Computed values

At the r²SCAN level, RbCd2GaO4 [I-42m] shows an unsigned quadrupole coupling constant (QCC) of O of 5.08 MHz and a highest NQR transition frequency for O of 1.52 MHz.